First-principles data

[OFR2] V₂AlN in R-3m (remark: doubtful: it includes the strain energy of another functional's geometry): heat of formation = -0.84 eV per atom
[r2SCAN] Y₃Ge₂Si₂ in C2/m: heat of formation = -0.83 eV per atom
[rev-vdW-DF2] ZrSe₃ in P2₁/m, atomically thin sheet, 1L nanosheet: heat of formation = -1.04 eV per atom
[HSE06] Ir6NiGa5 in Immm (remark: doubtful: it includes the strain energy of another functional's geometry): heat of formation = -0.56 eV per atom
[MS2] Ta₃V₃SiGe₂ in P-62m (remark: doubtful: it includes the strain energy of another functional's geometry): heat of formation = -0.47 eV per atom
[PBEsol] Cr₆RuPd in Pm-3: heat of formation = 0.14 eV per atom
[LDA] Sr5Se4Te in I4/m (remark: doubtful: it includes the strain energy of another functional's geometry): heat of formation = -2.02 eV per atom
[LDA] Co₃Ni₃Cu₄ in P3m1 (remark: doubtful: it includes the strain energy of another functional's geometry): heat of formation = 0.04 eV per atom